Relaxed structures from a DFT study of these cases:
- Co(CO)3(NO) adsorbed on a full inhibitor layer of aniline (bound by aniline → C6H6N* + ½ H2; 5.4 per nm²) on bare Cu(111)
- the reaction Co(CO)3(NO) → Co(CO)2(NO)* + CO* at a full inhibitor layer of aniline (bound by aniline → C6H6N* + ½ H2; 5.4 per nm²) on bare Cu(111)
- the reaction Co(CO)3(NO) → Co(CO)3* + NO* at a full inhibitor layer of aniline (bound by aniline → C6H6N* + ½ H2; 5.4 per nm²) on bare Cu(111)
- Co(CO)3(NO) adsorbed on a full inhibitor layer of aniline (bound by aniline → C6H6N* + ½ H2; 5.4 per nm²), less one molecule per cell, on bare Cu(111)
- the reaction Co(CO)3(NO) → Co(CO)3* + NO* at a full inhibitor layer of aniline (bound by aniline → C6H6N* + ½ H2; 5.4 per nm²), less one molecule per cell, on bare Cu(111)
- the reaction Co(CO)3(NO) → Co(CO)2(NO)* + CO* at a full inhibitor layer of aniline (bound by aniline → C6H6N* + ½ H2; 5.4 per nm²), less one molecule per cell, on bare Cu(111)

They can include metastable forms and reference structures, such as a clean host or a free molecule. Learned potentials proposed many of the starting structures, and made any amorphous part.

A slab (C51CoCu108H48N9O4), relaxed in r2SCAN+rVV10 with the first 54 atoms held:
221
Lattice="13.0813 0 0 -6.5407 11.3288 0 0 0 30" pbc="T T F"
Cu 2.907 0 6
Cu 7.267 0 6
Cu 11.628 0 6
Cu 0.727 1.259 6
Cu 5.087 1.259 6
Cu 9.448 1.259 6
Cu -1.454 2.518 6
Cu 2.907 2.518 6
Cu 7.267 2.518 6
Cu 0.727 3.776 6
Cu 5.087 3.776 6
Cu 9.448 3.776 6
Cu -1.454 5.035 6
Cu 2.907 5.035 6
Cu 7.267 5.035 6
Cu -3.634 6.294 6
Cu 0.727 6.294 6
Cu 5.087 6.294 6
Cu -1.454 7.553 6
Cu 2.907 7.553 6
Cu 7.267 7.553 6
Cu -3.634 8.811 6
Cu 0.727 8.811 6
Cu 5.087 8.811 6
Cu -5.814 10.07 6
Cu -1.453 10.07 6
Cu 2.907 10.07 6
Cu 1.454 0 8.056
Cu 5.814 0 8.056
Cu 10.174 0 8.056
Cu -0.727 1.259 8.056
Cu 3.634 1.259 8.056
Cu 7.994 1.259 8.056
Cu 1.454 2.518 8.056
Cu 5.814 2.518 8.056
Cu 10.174 2.518 8.056
Cu -0.727 3.776 8.056
Cu 3.634 3.776 8.056
Cu 7.994 3.776 8.056
Cu -2.907 5.035 8.056
Cu 1.454 5.035 8.056
Cu 5.814 5.035 8.056
Cu -0.727 6.294 8.056
Cu 3.634 6.294 8.056
Cu 7.994 6.294 8.056
Cu -2.907 7.553 8.056
Cu 1.454 7.553 8.056
Cu 5.814 7.553 8.056
Cu -5.087 8.811 8.056
Cu -0.727 8.811 8.056
Cu 3.634 8.811 8.056
Cu -2.907 10.07 8.056
Cu 1.454 10.07 8.056
Cu 5.814 10.07 8.056
Cu 8.682 0.004 10.064
Cu 6.528 1.212 10.089
Cu 2.172 1.283 10.141
Cu 10.898 1.257 10.099
Cu 4.346 2.503 10.087
Cu 8.715 2.522 10.085
Cu 10.894 3.746 10.09
Cu 2.183 3.78 10.111
Cu 6.489 3.75 10.095
Cu 0.016 5.045 10.078
Cu 4.326 5.007 10.135
Cu 8.744 4.996 10.131
Cu -2.226 6.277 10.095
Cu 2.192 6.319 10.123
Cu 6.56 6.274 10.089
Cu 0.024 7.546 10.132
Cu 4.369 7.541 10.079
Cu -2.193 8.791 10.068
Cu 2.172 8.8 10.079
Cu -0.04 10.045 10.129
Cu 4.387 10.04 10.064
Cu -4.353 10.056 10.114
Cu -6.518 11.32 10.098
Cu -2.229 11.307 10.125
Cu -0.023 2.475 10.16
Cu 8.72 7.542 10.154
Cu 6.54 8.746 10.168
Cu -1.433 5.038 12.023
Cu -1.443 7.499 12.04
Cu 2.919 10.159 11.976
Cu 11.632 0.008 12.063
Cu 5.084 1.217 12.064
Cu 9.417 1.226 12.083
Cu 7.254 2.447 12.064
Cu 0.715 3.761 12.072
Cu 7.255 4.926 12.056
Cu 5.123 6.25 12.055
Cu 3.027 7.664 12.131
Cu -1.554 10.03 12.145
Cu 7.262 10.014 12.076
Cu 2.824 0.079 12.201
Cu -1.453 2.532 12.24
Cu 2.958 2.611 12.174
Cu 5.114 3.742 12.246
Cu 9.429 3.663 12.234
Cu 2.846 5.165 12.184
Cu 9.436 6.21 12.245
Cu 0.702 6.302 12.238
Cu -3.618 8.785 12.167
Cu 0.79 8.8 12.178
Cu 5.154 8.82 12.233
Cu 0.678 11.31 12.228
Cu 0.691 1.241 12.284
Cu 7.278 7.433 12.3
N 3.956 3.322 13.83
N 1.885 5.995 13.823
N 3.891 8.607 13.772
N -2.622 9.369 13.824
N 0.549 10.065 13.756
N 1.821 0.753 13.885
N 10.763 3.311 13.856
N 8.378 6.742 13.897
H 7.302 4.224 13.95
H -2.34 4.316 14.044
H -1.513 6.868 14.005
H 3.405 9.484 13.973
H -0.361 9.648 13.957
H 3.5 4.195 14.093
H 2.326 6.886 14.05
H 7.138 9.66 14.1
H 5.171 0.903 14.214
H 2.278 1.613 14.18
H -3.058 10.23 14.151
H 0.711 3.591 14.254
H 5.112 6.248 14.336
H -4.298 7.605 14.253
H 11.61 0.792 14.379
H 8.344 0.979 14.54
C 7.604 4.633 14.922
C 4.326 2.717 15.043
C 8.147 5.919 15.013
C -1.687 7.379 14.958
C 4.292 8.127 15.029
C -2.255 8.659 14.981
C -5.629 10.115 15.046
C 1.086 10.341 15.033
C 1.518 0.046 15.058
C 4.936 1.463 15.124
C 10.898 2.695 15.109
C 1.549 5.419 15.054
C 0.961 4.157 15.157
C 4.894 6.879 15.202
C 8.217 0.24 15.331
C 11.377 1.387 15.263
H 0.433 8.465 15.844
H 6.996 2.844 15.917
C 7.414 3.835 16.038
H 3.609 9.892 16.043
H -0.919 5.725 16.074
C -1.351 6.715 16.128
C 0.878 9.425 16.072
C 4.055 3.39 16.245
H 3.576 4.359 16.208
H 10.237 4.438 16.172
C 1.837 6.111 16.243
H 2.292 7.091 16.19
H 6.782 8.428 16.163
C 4.051 8.912 16.166
C -2.474 9.238 16.238
C 7.234 9.408 16.216
C 1.867 0.581 16.309
C 10.626 3.432 16.271
C 8.481 6.373 16.299
H -2.925 10.219 16.29
C 5.266 0.915 16.356
H 2.346 1.55 16.354
H 0.243 2.625 16.449
C 0.687 3.606 16.397
H -4.175 7.361 16.415
H -0.801 11.275 16.398
C 11.616 0.866 16.524
C 5.21 6.426 16.474
C 8.52 0.567 16.644
H 5.671 5.458 16.587
H 5.472 11.194 16.614
H 8.918 1.547 16.859
C 7.741 4.307 17.305
C 8.273 5.585 17.422
C -1.561 7.313 17.366
C 4.361 8.449 17.433
C -2.126 8.582 17.407
C 1.195 9.753 17.379
C -5.498 9.95 17.45
C 5 1.595 17.539
C 4.391 2.842 17.471
C 10.867 2.907 17.53
C 1.555 5.556 17.48
C -4.922 11.214 17.484
C 0.979 4.295 17.569
C 4.938 7.196 17.599
C 11.376 1.621 17.669
C 1.737 10.999 17.677
H 7.583 3.68 18.175
H 1.011 9.026 18.163
H -1.29 6.784 18.272
H 4.156 9.085 18.288
H 1.901 0.34 18.428
H 4.171 3.404 18.373
H 10.659 3.518 18.402
H 8.538 5.984 18.395
H 1.797 6.118 18.376
H -2.311 9.08 18.352
H 7.403 9.388 18.359
H 5.274 1.153 18.489
H 0.753 3.85 18.531
H 11.586 1.205 18.648
H 5.193 6.824 18.584
H 1.963 11.275 18.7
O -4.138 7.762 20.332
O -0.426 10.509 20.352
O 0.091 5.925 20.636
C -3.114 7.904 20.814
C -0.867 9.569 20.825
C -0.553 6.794 21
Co -1.547 8.131 21.635
N -1.615 8.213 23.268
O -1.659 8.264 24.417

A slab (C51CoCu108H48N9O4), relaxed in r2SCAN+rVV10 with the first 54 atoms held:
221
Lattice="13.0813 0 0 -6.5407 11.3288 0 0 0 30" pbc="T T F"
Cu 2.907 0 6
Cu 7.267 0 6
Cu 11.628 0 6
Cu 0.727 1.259 6
Cu 5.087 1.259 6
Cu 9.448 1.259 6
Cu -1.454 2.518 6
Cu 2.907 2.518 6
Cu 7.267 2.518 6
Cu 0.727 3.776 6
Cu 5.087 3.776 6
Cu 9.448 3.776 6
Cu -1.454 5.035 6
Cu 2.907 5.035 6
Cu 7.267 5.035 6
Cu -3.634 6.294 6
Cu 0.727 6.294 6
Cu 5.087 6.294 6
Cu -1.454 7.553 6
Cu 2.907 7.553 6
Cu 7.267 7.553 6
Cu -3.634 8.811 6
Cu 0.727 8.811 6
Cu 5.087 8.811 6
Cu -5.814 10.07 6
Cu -1.453 10.07 6
Cu 2.907 10.07 6
Cu 1.454 0 8.056
Cu 5.814 0 8.056
Cu 10.174 0 8.056
Cu -0.727 1.259 8.056
Cu 3.634 1.259 8.056
Cu 7.994 1.259 8.056
Cu 1.454 2.518 8.056
Cu 5.814 2.518 8.056
Cu 10.174 2.518 8.056
Cu -0.727 3.776 8.056
Cu 3.634 3.776 8.056
Cu 7.994 3.776 8.056
Cu -2.907 5.035 8.056
Cu 1.454 5.035 8.056
Cu 5.814 5.035 8.056
Cu -0.727 6.294 8.056
Cu 3.634 6.294 8.056
Cu 7.994 6.294 8.056
Cu -2.907 7.553 8.056
Cu 1.454 7.553 8.056
Cu 5.814 7.553 8.056
Cu -5.087 8.811 8.056
Cu -0.727 8.811 8.056
Cu 3.634 8.811 8.056
Cu -2.907 10.07 8.056
Cu 1.454 10.07 8.056
Cu 5.814 10.07 8.056
Cu 8.682 0.003 10.063
Cu 6.528 1.212 10.089
Cu 2.172 1.283 10.14
Cu 10.898 1.257 10.098
Cu 4.347 2.503 10.087
Cu 8.715 2.522 10.085
Cu 10.893 3.746 10.09
Cu 2.183 3.78 10.112
Cu 6.489 3.751 10.096
Cu 0.016 5.045 10.078
Cu 4.326 5.006 10.136
Cu 8.743 4.996 10.132
Cu -2.227 6.277 10.096
Cu 2.192 6.318 10.124
Cu 6.56 6.273 10.09
Cu 0.024 7.545 10.132
Cu 4.369 7.54 10.079
Cu -2.193 8.79 10.069
Cu 2.172 8.8 10.078
Cu -0.039 10.044 10.128
Cu 4.387 10.04 10.064
Cu -4.352 10.055 10.113
Cu -6.518 11.32 10.097
Cu -2.229 11.307 10.125
Cu -0.023 2.475 10.159
Cu 8.719 7.542 10.154
Cu 6.539 8.745 10.167
Cu -1.433 5.038 12.023
Cu -1.444 7.499 12.041
Cu 2.919 10.159 11.976
Cu 11.633 0.008 12.062
Cu 5.084 1.217 12.063
Cu 9.417 1.225 12.082
Cu 7.254 2.447 12.064
Cu 0.716 3.761 12.072
Cu 7.255 4.926 12.057
Cu 5.122 6.25 12.056
Cu 3.026 7.663 12.131
Cu -1.554 10.03 12.146
Cu 7.262 10.014 12.073
Cu 2.826 0.078 12.197
Cu -1.453 2.533 12.238
Cu 2.959 2.612 12.174
Cu 5.114 3.742 12.248
Cu 9.429 3.662 12.236
Cu 2.846 5.165 12.187
Cu 9.435 6.21 12.246
Cu 0.702 6.301 12.24
Cu -3.618 8.784 12.168
Cu 0.789 8.8 12.177
Cu 5.153 8.819 12.232
Cu 0.677 11.31 12.225
Cu 0.692 1.242 12.281
Cu 7.277 7.432 12.3
N 3.958 3.32 13.834
N 1.882 5.996 13.827
N 3.889 8.605 13.771
N -2.622 9.364 13.827
N 0.547 10.064 13.754
N 1.827 0.751 13.879
N 10.761 3.319 13.852
N 8.378 6.744 13.899
H 7.299 4.228 13.961
H -2.336 4.324 14.042
H -1.517 6.862 14.011
H 3.404 9.483 13.972
H -0.363 9.648 13.957
H 3.502 4.193 14.097
H 2.322 6.886 14.055
H 7.15 9.655 14.079
H 5.178 0.903 14.215
H 2.284 1.611 14.178
H -3.057 10.226 14.153
H 0.707 3.592 14.252
H 5.107 6.245 14.337
H -4.296 7.607 14.251
H 11.6 0.797 14.368
H 8.339 0.982 14.529
C 7.603 4.639 14.931
C 1.518 0.042 15.047
C 4.326 2.713 15.046
C 8.148 5.925 15.017
C -1.686 7.376 14.964
C 4.287 8.124 15.028
C -2.254 8.656 14.985
C -5.629 10.111 15.029
C 1.085 10.344 15.028
C 4.939 1.46 15.126
C 10.896 2.7 15.104
C 1.549 5.415 15.057
C 0.961 4.152 15.156
C 4.889 6.876 15.203
C 8.214 0.245 15.322
C 11.371 1.392 15.254
H 0.434 8.471 15.846
H 6.994 2.854 15.934
H 3.603 9.89 16.041
C 7.415 3.845 16.051
H -0.915 5.724 16.079
C -1.346 6.714 16.134
H 6.767 8.424 16.136
C 0.879 9.431 16.071
C 4.052 3.382 16.249
H 3.571 4.351 16.214
H 10.241 4.442 16.173
C 1.836 6.103 16.248
H 2.288 7.085 16.199
C 4.045 8.909 16.165
C -2.468 9.237 16.243
C 7.219 9.403 16.195
C 1.857 0.574 16.302
C 10.628 3.435 16.269
C 8.484 6.383 16.302
H -2.921 10.217 16.295
C 5.268 0.91 16.357
H 2.339 1.541 16.354
H 0.246 2.614 16.442
C 0.692 3.594 16.394
H -4.17 7.37 16.413
H -0.795 11.272 16.398
C 11.609 0.866 16.514
C 5.204 6.424 16.475
C 8.52 0.576 16.633
H 5.665 5.456 16.589
H 5.461 11.191 16.599
H 8.919 1.557 16.844
C 7.745 4.321 17.316
C 8.278 5.599 17.428
C -1.547 7.316 17.372
C 4.353 8.448 17.433
C -2.112 8.584 17.411
C 1.197 9.764 17.376
C -5.532 9.947 17.432
C 4.998 1.588 17.54
C 4.385 2.833 17.475
C 10.869 2.906 17.526
C 1.562 5.54 17.484
C -4.951 11.209 17.473
C 0.99 4.277 17.569
C 4.931 7.195 17.599
C 11.375 1.618 17.66
C 1.74 11.011 17.669
H 7.589 3.696 18.188
H 1.014 9.042 18.164
H -1.268 6.794 18.28
H 4.145 9.083 18.287
H 7.343 9.39 18.338
H 1.852 0.338 18.419
H 4.158 3.389 18.379
H 10.664 3.515 18.4
H 8.552 5.999 18.398
H 1.806 6.099 18.381
H -2.283 9.087 18.357
H 5.274 1.145 18.491
H 0.774 3.822 18.528
H 11.584 1.199 18.638
H 5.183 6.822 18.585
H 1.971 11.288 18.691
O -4.326 8.239 20.29
O 2.964 1.763 20.537
O 0.036 10.258 20.521
N -3.705 9.13 20.671
C 3.279 0.7 20.808
C -1.069 10.313 20.797
Co -2.793 10.363 21.247
C -2.716 10.464 23.023
O -2.674 10.509 24.162

A slab (C51CoCu108H48N9O4), relaxed in r2SCAN+rVV10 with the first 54 atoms held:
221
Lattice="13.0813 0 0 -6.5407 11.3288 0 0 0 30" pbc="T T F"
Cu 2.907 0 6
Cu 7.267 0 6
Cu 11.628 0 6
Cu 0.727 1.259 6
Cu 5.087 1.259 6
Cu 9.448 1.259 6
Cu -1.454 2.518 6
Cu 2.907 2.518 6
Cu 7.267 2.518 6
Cu 0.727 3.776 6
Cu 5.087 3.776 6
Cu 9.448 3.776 6
Cu -1.454 5.035 6
Cu 2.907 5.035 6
Cu 7.267 5.035 6
Cu -3.634 6.294 6
Cu 0.727 6.294 6
Cu 5.087 6.294 6
Cu -1.454 7.553 6
Cu 2.907 7.553 6
Cu 7.267 7.553 6
Cu -3.634 8.811 6
Cu 0.727 8.811 6
Cu 5.087 8.811 6
Cu -5.814 10.07 6
Cu -1.453 10.07 6
Cu 2.907 10.07 6
Cu 1.454 0 8.056
Cu 5.814 0 8.056
Cu 10.174 0 8.056
Cu -0.727 1.259 8.056
Cu 3.634 1.259 8.056
Cu 7.994 1.259 8.056
Cu 1.454 2.518 8.056
Cu 5.814 2.518 8.056
Cu 10.174 2.518 8.056
Cu -0.727 3.776 8.056
Cu 3.634 3.776 8.056
Cu 7.994 3.776 8.056
Cu -2.907 5.035 8.056
Cu 1.454 5.035 8.056
Cu 5.814 5.035 8.056
Cu -0.727 6.294 8.056
Cu 3.634 6.294 8.056
Cu 7.994 6.294 8.056
Cu -2.907 7.553 8.056
Cu 1.454 7.553 8.056
Cu 5.814 7.553 8.056
Cu -5.087 8.811 8.056
Cu -0.727 8.811 8.056
Cu 3.634 8.811 8.056
Cu -2.907 10.07 8.056
Cu 1.454 10.07 8.056
Cu 5.814 10.07 8.056
Cu 8.682 0.006 10.058
Cu 6.532 1.217 10.088
Cu 2.179 1.283 10.135
Cu 10.904 1.261 10.082
Cu -0.008 2.484 10.127
Cu 4.346 2.505 10.086
Cu 8.729 2.537 10.093
Cu -2.172 3.775 10.113
Cu 2.17 3.788 10.111
Cu 6.49 3.752 10.093
Cu -0.031 5.043 10.125
Cu 4.321 5.006 10.135
Cu 8.75 4.998 10.128
Cu -2.21 6.241 10.148
Cu 2.179 6.316 10.117
Cu 6.558 6.271 10.085
Cu 0.01 7.533 10.128
Cu 4.366 7.537 10.076
Cu 8.729 7.533 10.147
Cu -2.19 8.78 10.07
Cu 2.168 8.798 10.073
Cu -0.04 10.044 10.125
Cu 4.386 10.038 10.058
Cu -4.35 10.053 10.108
Cu -6.516 11.322 10.091
Cu -2.225 11.305 10.124
Cu 6.543 8.742 10.163
Cu -1.45 7.49 12.034
Cu 2.912 10.158 11.969
Cu 5.09 11.327 12.047
Cu 5.091 1.225 12.062
Cu 9.42 1.227 12.068
Cu -1.431 2.51 12.141
Cu 7.268 2.453 12.063
Cu 0.717 3.751 12.064
Cu 7.266 4.925 12.052
Cu 5.122 6.249 12.052
Cu 3.035 7.667 12.126
Cu -1.555 10.038 12.148
Cu 7.266 10.018 12.068
Cu 2.83 0.085 12.194
Cu 2.967 2.617 12.168
Cu 5.12 3.747 12.243
Cu 2.835 5.176 12.179
Cu 9.411 6.229 12.218
Cu 0.679 6.293 12.193
Cu -3.62 8.787 12.156
Cu 0.785 8.795 12.167
Cu 5.157 8.824 12.224
Cu 0.675 11.309 12.221
Cu 0.699 1.242 12.262
Cu 9.462 3.686 12.257
Cu 7.262 7.442 12.292
N 10.909 3.453 13.674
N 3.954 3.339 13.82
H -1.903 4.43 13.78
N 1.828 6.023 13.791
N 3.885 8.636 13.756
N -2.638 9.38 13.808
N 0.543 10.058 13.75
N 1.815 0.762 13.87
H 7.258 4.249 13.949
N 8.367 6.758 13.875
H -1.534 6.873 13.941
H 2.234 6.933 14.013
H 3.405 9.516 13.956
H -0.358 9.624 13.956
H 3.501 4.213 14.085
H 7.1 9.684 14.073
H -3.078 10.234 14.148
H 5.159 0.913 14.209
H 2.274 1.621 14.17
H 0.705 3.603 14.222
H -4.307 7.621 14.23
H 11.662 0.93 14.263
H 5.11 6.282 14.315
H 8.317 0.993 14.494
C 7.575 4.662 14.915
C -1.686 7.38 14.906
C 1.501 0.055 15.04
C 4.316 2.73 15.035
C 10.941 2.843 14.952
C 1.534 5.433 15.027
C 8.128 5.943 14.995
C 4.274 8.151 15.014
C -2.258 8.657 14.953
C -5.662 10.132 15.022
C 1.073 10.36 15.023
C 4.923 1.474 15.118
C 11.386 1.527 15.134
C 0.964 4.164 15.127
C 4.878 6.904 15.184
C 8.197 0.268 15.298
H 6.961 2.885 15.929
H 0.421 8.501 15.874
C 7.388 3.873 16.039
H 10.231 4.585 15.978
H -0.888 5.724 15.997
H 3.582 9.912 16.03
C 10.62 3.583 16.095
C -1.326 6.709 16.064
H 6.74 8.443 16.131
C 0.866 9.465 16.081
C 4.044 3.404 16.235
H 3.567 4.374 16.196
C 1.831 6.12 16.215
H 2.271 7.107 16.162
C 4.021 8.93 16.152
C -2.469 9.219 16.221
C 7.195 9.421 16.187
C 1.853 0.582 16.294
H 2.345 1.544 16.344
C 8.47 6.406 16.276
H -2.928 10.196 16.287
C 5.247 0.927 16.352
C 11.567 1.002 16.405
H 0.267 2.622 16.416
C 0.709 3.603 16.365
H -4.178 7.391 16.379
H -0.823 11.286 16.395
C 5.179 6.441 16.455
H 5.407 11.323 16.512
C 8.501 0.622 16.603
H 5.641 5.473 16.57
H 8.889 1.61 16.797
C 7.726 4.353 17.301
C -1.529 7.288 17.312
C 10.816 3.062 17.366
C 8.265 5.629 17.406
C -2.107 8.549 17.378
C 4.303 8.451 17.419
C 1.185 9.819 17.381
C -5.532 9.955 17.422
C 4.981 1.61 17.532
C 11.306 1.773 17.533
C 4.376 2.859 17.464
C 1.009 4.287 17.538
C 1.574 5.553 17.453
C -4.946 11.214 17.466
C 4.879 7.198 17.582
C 1.726 11.072 17.654
H 7.567 3.739 18.18
H 10.582 3.68 18.227
H -1.243 6.752 18.209
H 1 9.11 18.182
H -2.286 9.025 18.337
H 4.061 9.07 18.278
H 7.377 9.381 18.325
H 1.881 0.331 18.413
H 4.153 3.42 18.365
H 8.538 6.028 18.377
H 1.826 6.107 18.351
H 5.248 1.17 18.486
H 11.479 1.367 18.523
H 0.806 3.831 18.499
H 5.087 6.8 18.571
H 8.495 0.04 18.671
O 5.767 10.708 20.373
O 2.559 4.186 20.481
C 5.623 9.615 20.641
O 7.34 5.645 20.664
N 3.406 4.863 20.913
C 6.241 5.765 21.011
Cu 5.226 7.921 21.017
Co 4.566 5.842 21.523
C 4.225 6.916 22.87
O 3.948 7.567 23.785

A slab (C51CoCu108H48N9O4), relaxed in r2SCAN+rVV10 with the first 54 atoms held:
221
Lattice="13.0813 0 0 -6.5407 11.3288 0 0 0 30" pbc="T T F"
Cu 2.907 0 6
Cu 7.267 0 6
Cu 11.628 0 6
Cu 0.727 1.259 6
Cu 5.087 1.259 6
Cu 9.448 1.259 6
Cu -1.454 2.518 6
Cu 2.907 2.518 6
Cu 7.267 2.518 6
Cu 0.727 3.776 6
Cu 5.087 3.776 6
Cu 9.448 3.776 6
Cu -1.454 5.035 6
Cu 2.907 5.035 6
Cu 7.267 5.035 6
Cu -3.634 6.294 6
Cu 0.727 6.294 6
Cu 5.087 6.294 6
Cu -1.454 7.553 6
Cu 2.907 7.553 6
Cu 7.267 7.553 6
Cu -3.634 8.811 6
Cu 0.727 8.811 6
Cu 5.087 8.811 6
Cu -5.814 10.07 6
Cu -1.453 10.07 6
Cu 2.907 10.07 6
Cu 1.454 0 8.056
Cu 5.814 0 8.056
Cu 10.174 0 8.056
Cu -0.727 1.259 8.056
Cu 3.634 1.259 8.056
Cu 7.994 1.259 8.056
Cu 1.454 2.518 8.056
Cu 5.814 2.518 8.056
Cu 10.174 2.518 8.056
Cu -0.727 3.776 8.056
Cu 3.634 3.776 8.056
Cu 7.994 3.776 8.056
Cu -2.907 5.035 8.056
Cu 1.454 5.035 8.056
Cu 5.814 5.035 8.056
Cu -0.727 6.294 8.056
Cu 3.634 6.294 8.056
Cu 7.994 6.294 8.056
Cu -2.907 7.553 8.056
Cu 1.454 7.553 8.056
Cu 5.814 7.553 8.056
Cu -5.087 8.811 8.056
Cu -0.727 8.811 8.056
Cu 3.634 8.811 8.056
Cu -2.907 10.07 8.056
Cu 1.454 10.07 8.056
Cu 5.814 10.07 8.056
Cu 8.683 0.006 10.058
Cu 6.532 1.217 10.088
Cu 2.179 1.282 10.134
Cu 10.904 1.26 10.081
Cu -0.006 2.483 10.124
Cu 4.346 2.505 10.085
Cu 8.729 2.538 10.093
Cu -2.172 3.775 10.11
Cu 2.169 3.788 10.11
Cu 6.49 3.752 10.091
Cu -0.031 5.044 10.125
Cu 4.321 5.007 10.135
Cu 8.751 5 10.128
Cu -2.21 6.242 10.15
Cu 2.179 6.316 10.118
Cu 6.557 6.272 10.086
Cu 0.01 7.534 10.13
Cu 4.365 7.538 10.078
Cu 8.728 7.533 10.146
Cu -2.191 8.78 10.07
Cu 2.168 8.797 10.075
Cu -0.039 10.044 10.124
Cu 4.386 10.037 10.06
Cu -4.351 10.053 10.108
Cu -6.516 11.322 10.091
Cu -2.225 11.305 10.124
Cu 6.541 8.743 10.165
Cu 7.267 4.926 12.049
Cu -1.45 7.491 12.036
Cu 2.913 10.158 11.97
Cu 5.09 11.325 12.048
Cu 5.091 1.225 12.061
Cu 9.421 1.228 12.068
Cu -1.43 2.507 12.133
Cu 7.269 2.454 12.062
Cu 0.716 3.751 12.063
Cu 5.122 6.248 12.053
Cu 3.037 7.667 12.131
Cu -1.553 10.039 12.146
Cu 7.265 10.019 12.07
Cu 2.828 0.086 12.194
Cu 2.965 2.616 12.165
Cu 5.119 3.748 12.237
Cu 2.834 5.175 12.179
Cu 9.408 6.236 12.223
Cu 0.678 6.292 12.194
Cu -3.621 8.789 12.153
Cu 0.787 8.796 12.17
Cu 5.157 8.822 12.233
Cu 0.676 11.31 12.219
Cu 0.698 1.241 12.262
Cu 9.464 3.69 12.254
Cu 7.261 7.445 12.294
N 10.922 3.467 13.657
N 3.949 3.342 13.812
H -1.884 4.444 13.754
N 1.828 6.023 13.792
N 3.893 8.622 13.771
N -2.637 9.387 13.8
N 0.547 10.062 13.751
N 1.81 0.763 13.874
H 7.217 4.289 13.932
N 8.36 6.78 13.879
H -1.527 6.88 13.949
H 2.235 6.933 14.008
H 3.411 9.504 13.962
H -0.353 9.628 13.959
H 3.496 4.216 14.077
H 7.086 9.691 14.092
H -3.078 10.241 14.138
H 5.153 0.916 14.203
H 2.271 1.622 14.169
H 0.714 3.601 14.247
H -4.311 7.64 14.238
H 11.678 0.949 14.27
H 5.111 6.27 14.37
H 8.327 0.999 14.48
C 10.952 2.868 14.94
C 7.556 4.682 14.898
C -1.683 7.393 14.91
C -2.257 8.669 14.948
C 1.498 0.062 15.047
C 4.313 2.736 15.027
C 1.535 5.443 15.032
C 8.12 5.958 14.992
C 4.28 8.152 15.036
C -5.668 10.14 15.037
C 1.077 10.371 15.022
C 4.919 1.48 15.111
C 11.398 1.554 15.134
C 0.97 4.173 15.146
C 4.882 6.906 15.229
C 8.205 0.28 15.289
H 6.95 2.889 15.887
H 10.234 4.618 15.943
H 0.413 8.523 15.887
C 7.382 3.873 16.009
H -0.888 5.744 16.016
H 3.585 9.928 16.025
C 10.624 3.617 16.073
C -1.328 6.729 16.075
H 2.261 7.134 16.149
C 0.865 9.486 16.087
C 4.043 3.413 16.225
H 3.571 4.385 16.184
C 1.827 6.145 16.213
H 6.744 8.453 16.157
C 4.025 8.948 16.162
C -2.47 9.239 16.211
C 7.198 9.431 16.207
C 1.858 0.592 16.298
C 5.247 0.936 16.346
H 2.352 1.554 16.341
C 8.471 6.401 16.278
H -2.928 10.216 16.269
C 11.57 1.039 16.411
C 0.72 3.623 16.391
H -4.174 7.384 16.394
H -0.821 11.296 16.391
H 11.949 0.032 16.53
H 0.284 2.64 16.452
C 5.179 6.463 16.509
C 8.508 0.643 16.591
H 5.641 5.497 16.64
H 8.899 1.631 16.778
C 10.814 3.109 17.349
C 7.738 4.329 17.274
C -1.538 7.316 17.318
C 8.276 5.604 17.396
C 4.304 8.49 17.437
C -2.114 8.578 17.375
C 1.183 9.849 17.385
C -5.514 9.967 17.437
C 4.981 1.622 17.525
C 11.302 1.821 17.53
C 4.375 2.87 17.454
C 1.571 5.591 17.456
C -4.928 11.226 17.473
C 1.016 4.322 17.556
C 4.881 7.239 17.625
C 1.73 11.101 17.648
H 7.589 3.697 18.141
H 10.575 3.734 18.203
H -1.263 6.786 18.222
H 0.99 9.149 18.191
H 1.814 6.161 18.346
H -2.303 9.054 18.33
H 4.06 9.124 18.283
H 7.417 9.388 18.343
H 1.917 0.34 18.416
H 4.16 3.434 18.354
H 8.558 5.988 18.37
H 5.252 1.185 18.479
H 11.464 1.426 18.524
H 0.808 3.876 18.522
H 5.105 6.867 18.619
H 8.498 0.077 18.664
O 5.797 4.521 20.029
O -3.544 8.021 20.365
O 4.95 11.058 20.419
C 5.524 10.082 20.496
N 6.428 5.338 20.578
C 8.61 7.446 20.751
Cu 6.332 8.524 20.751
Co 7.214 6.563 21.329
C 6.758 7.178 22.91
O 6.437 7.577 23.943
